DFT results

Compound, Space group, System, Theory, Result, experiment
MgBe2Ti4N6, No. 156, -, r²SCAN, density 4.56 g/cm³; cohesive energy 5.92 eV/atom; states at Fermi level 0.211 per eV per atom, -
alpha-MnTe, P63/mmc, wavelength: 248, HSE06 with independent particles, absorption coefficient at 248 nm on HSE06's bands 118.57 per μm; electronic permittivity by independent particles on HSE06's bands 10.12, "electronic permittivity = 11.5 (hexagonal, single crystal, 300 K, unpolarised light, Kramers-Kronig of IR reflectance)"
Sn2GeO6, No. 136, -, r²SCAN, net magnetic moment 0.0 μB per atom, -
RaSiO3, No. 2, -, r²SCAN, bulk modulus 62 GPa, -
SrCa3Al2Ge2O12, No. 115, -, r2SCAN+rVV10, bulk modulus 191 GPa, -
MgPdAs, I4/mmm, (001) surface, GGA-PBEsol, surface energy 0.8 J/m², -
MoRu3Si4, No. 146, spin-orbit: if heavy, r²SCAN, "phonon-limited resistivity at 300 K along the best direction in r2SCAN, with any correction for spin-orbit coupling 102.71 μΩ cm; ratio of the highest to the lowest resistivity by direction in r2SCAN, with any correction for spin-orbit coupling 1.10; phonon-limited resistivity at 77 K by Ziman's formula in r2SCAN, with any correction for spin-orbit coupling 14.32 μΩ cm; rise of the phonon-limited resistivity with temperature at 300 K in r2SCAN, with any correction for spin-orbit coupling 0.380 % per K; Drude lifetime of the electrons at 300 K in r2SCAN, with any correction for spin-orbit coupling 7.6 fs; plasma energy in r2SCAN, with any correction for spin-orbit coupling 2.42 eV", -
Zn2AsN3, Imm2, -, r²SCAN, shear modulus 85 GPa; Young's modulus 219 GPa, -
pyrite-type MnSe2, Pa-3, -, r²SCAN, shear modulus 32 GPa; Young's modulus 82 GPa, -
Ti2NiSi2, No. 12, -, r²SCAN, "resistivity at 300 K of a square wire 8 nm wide in r2SCAN, with any correction for spin-orbit coupling 98.9 μΩ cm; Drude lifetime of the electrons at 300 K in r2SCAN, with any correction for spin-orbit coupling 9.5 fs; phonon-limited resistivity at 77 K by Ziman's formula in r2SCAN, with any correction for spin-orbit coupling 11.18 μΩ cm; plasma energy in r2SCAN, with any correction for spin-orbit coupling 2.39 eV; rise of the phonon-limited resistivity with temperature at 300 K 0.386 % per K; ratio of the highest to the lowest resistivity by direction in r2SCAN, with any correction for spin-orbit coupling 1.60", -
Al2SbTe, No. 164, -, r2SCAN+rVV10, volume 31 Å³ per atom, -
Ti4CN3, No. 166, (01-18) slab, r²SCAN, surface energy 1.6 J/m², -
Ba2WO5, No. 29, (0 1 1) slab, r²SCAN, surface energy 0.6 J/m², -
CdZnSn2GeTe5, No. 160, -, r2SCANh, volume 32 Å³ per atom, -
Cu2MgTiO4, No. 12, -, r2SCAN+U, calculated least direct gap 1.15 eV, -
Hf2ZrN4, No. 12, temperature: 300, "Boltzmann equation in PET-MAD, on a structure that the potential relaxed and DFT didn't", share of the lattice thermal conductivity that is tunnelling between modes at 300 K by the Boltzmann equation in a learned potential 2.18 %; share of the heat-carrying phonons' scattering that is by four-phonon collisions at 300 K by the Boltzmann equation in a learned potential 4.8 %; free path beyond which half of the heat is carried at 300 K by the Boltzmann equation in a learned potential 45.8 nm; lattice thermal conductivity along a at 300 K by the Boltzmann equation in a learned potential 10.38 W/(m K); lattice thermal conductivity along b at 300 K by the Boltzmann equation in a learned potential 15.85 W/(m K); lattice thermal conductivity along c at 300 K by the Boltzmann equation in a learned potential 11.72 W/(m K), -
Be2TeSe, No. 115, -, r2SCAN+rVV10, net magnetic moment 0.0 μB per atom, -
zinc rhodium oxide spinel, -, -, r²SCAN, shear modulus 63 GPa; Young's modulus 171 GPa, -
BeGaAlO4, No. 62, temperature: 300, r²SCAN, lattice thermal conductivity along c at 300 K by the Boltzmann equation in r2SCAN 20.15 W/(m K), -
Mg2SeS, R3m, temperature: 300, "Boltzmann equation in PET-MAD, on a structure that the potential relaxed and DFT didn't", share of the lattice thermal conductivity that is tunnelling between modes at 300 K by the Boltzmann equation in a learned potential 0.52 %; share of the heat-carrying phonons' scattering that is by four-phonon collisions at 300 K by the Boltzmann equation in a learned potential 10.8 %; free path beyond which half of the heat is carried at 300 K by the Boltzmann equation in a learned potential 74.3 nm; lattice thermal conductivity along a at 300 K by the Boltzmann equation in a learned potential 23.54 W/(m K); lattice thermal conductivity along b at 300 K by the Boltzmann equation in a learned potential 23.54 W/(m K); lattice thermal conductivity along c at 300 K by the Boltzmann equation in a learned potential 15.58 W/(m K), -
MoSb2O6, No. 41, -, a switching path (energies and Berry phases in r2SCAN), ideal switching field 12.9 MV/cm, -
Pt3As2Se9, No. 157, carriers: electrons, HSE, "least vertical distance from the electrons' band to the next, near its edge, in HSE06, up to 5 eV 0.04 eV; limited density-of-states mass of the electrons in HSE06 1.41 mₑ", -
AuGaS2, No. 72, -, r2SCANh, "electronic permittivity 5.97; lowest optical vibration at Γ 51 cm⁻¹; highest vibration at Γ, with the longitudinal shift 397 cm⁻¹", -
Ba2Hf3O8, No. 12, -, r²SCAN, lattice thermal conductivity along a at 300 K by the Boltzmann equation in r2SCAN 4.06 W/(m K); lattice thermal conductivity along b at 300 K by the Boltzmann equation in r2SCAN 5.59 W/(m K); lattice thermal conductivity along c at 300 K by the Boltzmann equation in r2SCAN 6.88 W/(m K); free path beyond which half of the heat is carried at 300 K by the Boltzmann equation in r2SCAN 56.1 nm; mean lattice thermal conductivity with one isotope of each element at 300 K by the Boltzmann equation in r2SCAN 5.53 W/(m K); share of the heat-carrying phonons' scattering that is by four-phonon collisions at 300 K by the Boltzmann equation in r2SCAN 3.9 %, -